mBEEF predicts that LaAu$_{2}$ZnGe in P4/nmm, tetragonal has a calculated bandgap of 0.0 eV.

r²SCAN predicts that WAl$_{5}$ in R32, rhombohedral ((10$\bar{1}$0) biaxial strain, ε = -2%) has a volume of 15 Å³/atom.

MACE-MPA-0 (machine-learned potential) gives ScAgCr2O8 in I-4m2 an elastic stiffness constant C$_{44}$ of 6.61 GPa, a ν (Hill average) of 0.415, a polycrystalline P-wave velocity of 5.166 km s⁻¹, a polycrystalline shear wave velocity of 1.965 km s⁻¹ and a Debye temperature from elastic wave velocities of 281.9 K.

HSE predicts that Ca$_{3}$Zn$_{3}$Hg in Imm2, orthorhombic has a density of states within about 0.2 eV of the Fermi energy of 0.585 states/eV per atom.

r²SCAN predicts that ZrTiPd2Si2 in R3m has a calculated minimum direct energy gap of 1.367 eV.

HSE gives VZrS$_{4}$ in I$\bar{4}$, tetragonal (remark: doubtful: it includes the strain energy of another functional's geometry) a formation energy per atom of -1.1 eV/atom.

GGA-PBEsol gives Rh8Al5Ga3 in P1 (P1 order with 50% unlike pairs) a calculated bandgap of 0.0 eV.

MACE-MPA-0 (machine-learned potential) predicts that LiNaTa$_{2}$O$_{6}$ in Amm2, orthorhombic has a volume of 13 Å³/atom.

GGA-PBEsol gives Cd$_{2}$Zn$_{4}$Se$_{3}$Te$_{3}$ in P3m1, trigonal an elastic stiffness constant C$_{44}$ of 17.82 GPa, a ν (Hill average) of 0.328, a polycrystalline P-wave velocity of 3.734 km s⁻¹, a polycrystalline shear wave velocity of 1.891 km s⁻¹ and a Debye temperature from elastic wave velocities of 210.2 K.

SevenNet-0 (machine-learned potential) gives BaSb$_{3}$ in P2$_{1}$/c, monoclinic a B$_{0}$ of 24 GPa.

r2SCAN+rVV10 gives Nb2SSeTe2 in #156 (under biaxial strain of -0.5% in the (0001) plane) a calculated bandgap of 0.0 eV.

PET-OMat-S (machine-learned potential) gives CdHgSi$_{2}$P$_{4}$ in I$\bar{4}$, tetragonal a shear modulus (VRH average) of 39.49 GPa, an E$_{VRH}$ of 100.8 GPa, an elastic stiffness constant C$_{11}$ of 115.5 GPa, an elastic stiffness constant C$_{12}$ of 53.24 GPa, an elastic stiffness constant C$_{13}$ of 59.55 GPa and an elastic stiffness constant C$_{33}$ of 99.52 GPa.

r2SCAN+D3(BJ)-ATM gives Rb2TeSeS4 in P1, #1 a calculated bandgap of 1.5 eV.

DFT-LDA gives Fe2Ni in Cmcm a density of states within about 0.2 eV of the Fermi energy of 1.218 states/eV per atom, a spin polarisation near the Fermi level of 13.11 %, a maximum site-projected spin moment of 2.076 μB, a magnetocrystalline anisotropy energy (MAE, easy axis positive) of 0.030 meV atom⁻¹, a MAE density (easy axis if positive) of 0.461 MJ/m³ and an orbital magnetic moment of the most magnetic element of 0.043 μB.

SevenNet-l3i5 (machine-learned potential) predicts that K2CaSnO4 in P2/m (remark: without LO-TO splitting) has a top zone-centre optical mode of 495 1/cm.

SevenNet-l3i5+D3(BJ) (machine-learned potential) gives Ga$_{2}$Al$_{5}$P$_{7}$ in R3m, rhombohedral (remark: without LO-TO splitting) a top zone-centre optical mode of 430 1/cm.

HSE06+D3(BJ) predicts that PoAsBr in P3m1 has a calculated minimum direct energy gap of 0.408 eV and a harmonic mean of the directional hole effective masses of 0.214 m_e.

PET-OMat-S (machine-learned potential) predicts that NiAlF6 in R-3 has a B$_{0}$ of 50 GPa.

GGA-PBEsol gives Ba6SnO8 in Fm-3m a lowest optical-branch frequency at the BZ center (negative for an imaginary mode) of 25.83 1/cm, a mean high-frequency relative permittivity of 3.963, a static refractive index n(0) averaged over directions of 1.991 and a linear birefringence (e-ray index minus o-ray index) of 0.000.

PET-MAD-S 1.6 (machine-learned potential) gives Al$_{3}$P$_{2}$As in P3m1, trigonal (P = 1 GPa) a volume of 21 Å³/atom.

r2SCANh predicts that MgZrTe$_{2}$ in P6$_{3}$/mmc, hexagonal has a volume of 25 Å³/atom.

WC gives VMn2 in Fd-3m (remark: doubtful: it includes the strain energy of another functional's geometry) a formation energy per atom of -0.1 eV/atom.

r²SCAN gives HfZrSiO$_{6}$ in I4mm, tetragonal a mass density of 7.324 g/cm3, a ⟨d$_{NN}$⟩ of 2.107 angstrom, a unit-cell parameter a of 3.468 angstrom, a lattice parameter c of 14.85 angstrom and an average nearest-neighbor distance at the 8-coordinate Si site of 2.072 angstrom.

MN15-L gives Li$_{4}$CdN$_{2}$ in C2/m, monoclinic ((0001) biaxial strain, ε = -1.2%) a calculated minimum direct energy gap of 1.710 eV.